Calculated properties

HSE06+D3(BJ) run on C₄H₈N₁₀S₈ [P1̄] finished: bulk modulus = 17 GPa
HSE06 hybrid DFT run on CaIn₂Bi₂ [P6₃/mmc] finished: lowest optical phonon at the zone centre (negative if imaginary) = 23.06 cm⁻¹